Computed values

r²SCAN run on Ca2Cu5Zn5 in Pmmm finished: unscreened Drude plasma energy = 6.64 eV, lowest unscreened intraband plasma energy over electric-field directions = 5.63 eV, position of the lowest plasmon resonance = 11.57 eV, plasmonic FOM (−Re ε/Im ε) at 633 nm = 2.3, solar absorptance of an opaque sample = 22 %, daylight transmission at 10 nm thickness = 47 %
r²SCAN run on FeCo4Ir in P4/mmm finished: unscreened Drude plasma energy = 6.24 eV, lowest unscreened intraband plasma energy over electric-field directions = 5.87 eV, position of the lowest plasmon resonance = 14.87 eV, plasmonic FOM (−Re ε/Im ε) at 633 nm = 0.36, solar absorptance of an opaque sample = 34 %, daylight transmission at 10 nm thickness = 27 %
r²SCAN run on Sr3GaAlSn2 in Imm2 finished: unscreened Drude plasma energy = 2.36 eV, lowest unscreened intraband plasma energy over electric-field directions = 1.03 eV, position of the lowest plasmon resonance = 0.64 eV, interband absorption edge = 0.59 eV, width Δ(ħω) of the transparency band above the plasmon = 0.00 eV, solar absorptance of an opaque sample = 57 %
r2SCAN+rVV10 run on Sr3Au4Bi4 in Immm finished: unscreened Drude plasma energy = 3.37 eV, lowest unscreened intraband plasma energy over electric-field directions = 1.57 eV, position of the lowest plasmon resonance = 11.26 eV, solar absorptance of an opaque sample = 49 %, daylight transmission at 10 nm thickness = 27 %, spectral extent of optical hyperbolicity = 0.00 eV
r²SCAN run on Y2ScAlO in P4/mmm finished: unscreened Drude plasma energy = 3.68 eV, position of the lowest plasmon resonance = 9.06 eV, plasmonic FOM (−Re ε/Im ε) at 633 nm = 0.02, solar absorptance of an opaque sample = 46 %, daylight transmission at 10 nm thickness = 22 %, spectral extent of optical hyperbolicity = 0.00 eV
r²SCAN run on Mg4Ag15In in P4/mmm finished: unscreened Drude plasma energy = 7.82 eV, lowest unscreened intraband plasma energy over electric-field directions = 7.50 eV, position of the lowest plasmon resonance = 7.29 eV, plasmonic FOM (−Re ε/Im ε) at 633 nm = 5.1, solar absorptance of an opaque sample = 14 %, daylight transmission at 10 nm thickness = 53 %
r²SCAN run on Pd14InGa in P4/mmm finished: unscreened Drude plasma energy = 4.72 eV, lowest unscreened intraband plasma energy over electric-field directions = 4.38 eV, plasmonic FOM (−Re ε/Im ε) at 633 nm = 0.69, solar absorptance of an opaque sample = 30 %, daylight transmission at 10 nm thickness = 25 %, spectral extent of optical hyperbolicity = 0.00 eV
r²SCAN run on Sc6Ga2ON in Fm-3m finished: unscreened Drude plasma energy = 3.27 eV, position of the lowest plasmon resonance = 0.70 eV, width Δ(ħω) of the transparency band above the plasmon = 0.00 eV, plasmonic FOM (−Re ε/Im ε) at 633 nm = 0.10, solar absorptance of an opaque sample = 51 %, daylight transmission at 10 nm thickness = 24 %
r²SCAN run on SrPd9Ga3 in C2/m finished: unscreened Drude plasma energy = 3.95 eV, lowest unscreened intraband plasma energy over electric-field directions = 3.74 eV, plasmonic FOM (−Re ε/Im ε) at 633 nm = 0.22, solar absorptance of an opaque sample = 39 %, daylight transmission at 10 nm thickness = 25 %, spectral extent of optical hyperbolicity = 0.00 eV
r²SCAN run on WRuIr2 in Ama2 finished: unscreened Drude plasma energy = 4.85 eV, lowest unscreened intraband plasma energy over electric-field directions = 4.56 eV, solar absorptance of an opaque sample = 39 %, daylight transmission at 10 nm thickness = 9 %, spectral extent of optical hyperbolicity = 0.00 eV, interband ε_2 averaged over 800–2500 nm = 37
r²SCAN run on La2Au3Ge in Fmmm finished: unscreened Drude plasma energy = 2.98 eV, lowest unscreened intraband plasma energy over electric-field directions = 2.54 eV, position of the lowest plasmon resonance = 11.91 eV, plasmonic FOM (−Re ε/Im ε) at 633 nm = 0.15, solar absorptance of an opaque sample = 44 %, daylight transmission at 10 nm thickness = 34 %
r2SCAN+rVV10 run on AgSnTe2 in R-3m finished: unscreened Drude plasma energy = 4.74 eV, lowest unscreened intraband plasma energy over electric-field directions = 4.55 eV, position of the lowest plasmon resonance = 6.41 eV, solar absorptance of an opaque sample = 48 %, daylight transmission at 10 nm thickness = 34 %, spectral extent of optical hyperbolicity = 0.00 eV